Computed values

gaseous MoCl2(OH), name: dichloro(hydroxo)molybdenum by PBE0-D3(BJ)//ωB97X-D3(BJ) (remark: not checked against measurements) → vertical ionization energy 8.96 eV, adiabatic ionization energy 8.44 eV, vertical electron affinity 1.05 eV, adiabatic electron affinity 1.77 eV, anion vertical detachment energy 2.86 eV